compound & symmetry & functional & remark & result & measured \\
\hline
TlCl & Pm-3m, No. 221 & HSE & - & TO phonon frequency at Γ 22.0 1/cm & zone-centre TO phonon = 63 cm⁻¹ (infrared reflectivity oscillator fit) \\
orthorhombic PdSe2 & Pbca, No. 61 & r²SCAN & the highest polar mode's & TO phonon frequency at Γ 250 1/cm & - \\
chalcopyrite ZnGeP2 & I-42d & DFT-LDA & the highest polar mode's & TO phonon frequency at Γ 393 1/cm & - \\
1T-PtS2 & - & B3LYP & it relaxed far from the starting structure; the highest polar mode's & TO phonon frequency at Γ 332 1/cm & - \\
rhombohedral Bi2Te3 & - & r2SCAN+D4 & the highest polar mode's & TO phonon frequency at Γ 136 1/cm & - \\
zircon-type ScPO4 & - & revPBE+D3 & the highest polar mode's & TO phonon frequency at Γ 1043 1/cm & - \\
gamma-CuI & F-43m & vdW-DF-cx & - & TO phonon frequency at Γ 139 1/cm & zone-centre TO phonon = 133 cm⁻¹ (zincblende, 40 K) \\
K2SO4 & Pnma & GGA-PBEsol & the highest polar mode's & TO phonon frequency at Γ 1135 1/cm & - \\
zinc-blende CdTe & F-43m & optB88-vdW & - & TO phonon frequency at Γ 135 1/cm & zone-centre TO phonon = 140 cm⁻¹ (single crystal, 293 K, polished on pitch, infrared reflectivity) \\
rock-salt EuSe & - & RPBE & - & TO phonon frequency at Γ 119 1/cm & zone-centre TO phonon = 127.8 cm⁻¹ (cubic, 300 K, IR measurement) \\
wolframite-type WMgO4 & - & revPBE+D3 & the highest polar mode's & TO phonon frequency at Γ 851 1/cm & - \\
AlAs & - & AM05 & - & TO phonon frequency at Γ 351 1/cm & zone-centre TO phonon = 361 cm⁻¹ \\
rock-salt SrO & Fm-3m & PET-OMAD, harmonic, on a structure that the potential relaxed and DFT didn't & - & TO phonon frequency at Γ 196 1/cm & zone-centre TO phonon = 227 cm⁻¹ \\
KTaO3 & Pm-3m & rev-vdW-DF2 & the highest polar mode's & TO phonon frequency at Γ 526 1/cm & - \\
LiF & - & r²SCAN & - & TO phonon frequency at Γ 319 1/cm & zone-centre TO phonon = 307 cm⁻¹ (cubic) \\
B1 PbTe & - & PET-MAD, harmonic, on a structure that the potential relaxed and DFT didn't & - & TO phonon frequency at Γ 35.3 1/cm & zone-centre TO phonon = 32 cm⁻¹ \\
zinc-blende GaN & - & HSEsol & - & TO phonon frequency at Γ 564 1/cm & zone-centre TO phonon = 553 cm⁻¹ (β) \\
kyawthuite (BiSbO4) & - & r2SCANh & the highest polar mode's & TO phonon frequency at Γ 723 1/cm & - \\
ZrRb2F6 & P-3m1, No. 164 & r2SCAN+rVV10 & the highest polar mode's & TO phonon frequency at Γ 505 1/cm & - \\
geikielite (TiMgO3) & R-3, No. 148 & revPBE+D3 & the highest polar mode's & TO phonon frequency at Γ 703 1/cm & - \\
alpha-Sn & - & rev-vdW-DF2 & - & TO phonon frequency at Γ 175 1/cm; ν_LO(Γ) 175 1/cm & zone-centre TO phonon = 202 cm⁻¹ (diamond, zone-centre optical mode, TO and LO degenerate), zone-centre LO phonon = 197 cm⁻¹ (α, 300 K) \\
GaAs & - & r2SCAN+D3 & - & TO phonon frequency at Γ 270 1/cm & zone-centre TO phonon = 8.06 THz (cubic) \\
HgTe & F-43m, No. 216 & vdW-DF3-opt2 & - & TO phonon frequency at Γ 104 1/cm & zone-centre TO phonon = 118 cm⁻¹ (300 K) \\
rock-salt AgF & - & r2SCANh & - & TO phonon frequency at Γ 190 1/cm & zone-centre TO phonon = 5.1 THz, or 170 cm⁻¹ (NaCl structure) \\